r2SCAN gives PbTaNbV2O11 (R3m) (-2% biaxial strain in the (0001) plane) an energy relative to the unstrained cell of 8.215 meV/atom and a mean in-plane stress, positive in tension of -4.215 GPa.